{"formula": "RaLa₂ZnS₅", "sg": "No. 140", "xc": "DFT-HSE06", "calculated minimum vertical gap between the valence and conduction bands [eV]": 2.36, "calculated band gap with SOC [eV]": 2.28, "calculated smallest same-k valence-to-conduction gap with SOC [eV]": 2.37}
{"formula": "Rb3WCl2F6", "sg": "P-3m1", "xc": "DFT-HSE06", "calculated minimum vertical gap between the valence and conduction bands [eV]": 2.21}
{"formula": "SnTaF7", "sg": "P21/m", "xc": "DFT-HSE06", "calculated minimum vertical gap between the valence and conduction bands [eV]": 5.62, "calculated band gap with SOC [eV]": 5.45, "calculated smallest same-k valence-to-conduction gap with SOC [eV]": 5.51}
{"formula": "BaCeO₂Cl", "sg": "No. 99", "xc": "r²SCAN+U", "calculated minimum vertical gap between the valence and conduction bands [eV]": 0.91}
{"formula": "FeGa₃", "sg": "No. 136", "xc": "DFT-r2SCAN", "calculated minimum vertical gap between the valence and conduction bands [eV]": 0.89}
{"formula": "MgZnNiTi₃O₉", "sg": "No. 143", "xc": "DFT-HSE06", "calculated minimum vertical gap between the valence and conduction bands [eV]": 4.51}
{"formula": "Sn₃(P₂O₇)₂", "sg": "No. 2", "xc": "DFT-HSE06", "calculated minimum vertical gap between the valence and conduction bands [eV]": 4.75, "calculated band gap with SOC [eV]": 4.56, "calculated smallest same-k valence-to-conduction gap with SOC [eV]": 4.75}
{"formula": "Ag2CuP4O12", "sg": "C2/c", "xc": "DFT-HSE06", "calculated minimum vertical gap between the valence and conduction bands [eV]": 3.40}
{"formula": "MgTeO₃·6H₂O", "sg": "No. 146", "xc": "r²SCAN+rVV10", "calculated minimum vertical gap between the valence and conduction bands [eV]": 4.88, "calculated band gap with SOC [eV]": 4.70}
{"formula": "K₂U₂ZrS₆", "sg": "No. 12", "xc": "DFT-HSE06", "calculated minimum vertical gap between the valence and conduction bands [eV]": 0.34}
{"formula": "KTlZnBr₄", "sg": "No. 11", "xc": "r²SCAN+rVV10", "calculated minimum vertical gap between the valence and conduction bands [eV]": 4.31, "calculated band gap with SOC [eV]": 3.95}
{"formula": "CsCaInO₃", "sg": "No. 63", "xc": "DFT-r2SCAN", "calculated minimum vertical gap between the valence and conduction bands [eV]": 2.75}
{"formula": "C₁₂H₁₂CoO₆", "sg": "No. 14", "xc": "DFT-HSE06", "calculated minimum vertical gap between the valence and conduction bands [eV]": 2.91}
{"formula": "K₂CdP₂O₆", "sg": "No. 12", "xc": "DFT-HSE06", "calculated minimum vertical gap between the valence and conduction bands [eV]": 5.56, "calculated band gap with SOC [eV]": 5.20}
{"formula": "BaNpCl₆", "sg": "No. 148", "xc": "r²SCAN+U", "calculated minimum vertical gap between the valence and conduction bands [eV]": 2.47, "calculated band gap with SOC [eV]": 2.23}
{"formula": "KNa₂TiF₆", "sg": "No. 1", "xc": "DFT-HSE06", "calculated minimum vertical gap between the valence and conduction bands [eV]": 3.40}
{"formula": "Rb2KMg2F7", "sg": "I4/mmm", "xc": "DFT-HSE06", "calculated minimum vertical gap between the valence and conduction bands [eV]": 9.02, "calculated band gap with SOC [eV]": 8.83}
{"formula": "SrCaFeNbO₆", "sg": "No. 216", "xc": "DFT-HSE06", "calculated minimum vertical gap between the valence and conduction bands [eV]": 3.58}
{"formula": "FeF2", "sg": "Pbca", "xc": "DFT-HSE06", "calculated minimum vertical gap between the valence and conduction bands [eV]": 3.71}
{"formula": "C11H12O5N2", "sg": "P1", "xc": "DFT-HSE06", "calculated minimum vertical gap between the valence and conduction bands [eV]": 3.73, "calculated band gap with SOC [eV]": 3.69}
{"formula": "KLiZn₂Cl₆", "sg": "No. 15", "xc": "r²SCAN+rVV10", "calculated minimum vertical gap between the valence and conduction bands [eV]": 4.83}
{"formula": "Ga2VMoO6", "sg": "C2/c", "xc": "r²SCAN+U", "calculated minimum vertical gap between the valence and conduction bands [eV]": 1.82}
{"formula": "Fe2InI6Cl2", "sg": "P1", "xc": "r²SCAN+U+rVV10", "calculated minimum vertical gap between the valence and conduction bands [eV]": 0.96, "calculated band gap with SOC [eV]": 0.68}
{"formula": "SrGa₁₂O₁₉", "sg": "No. 186", "xc": "DFT-HSE06", "calculated minimum vertical gap between the valence and conduction bands [eV]": 3.98, "calculated band gap with SOC [eV]": 3.98}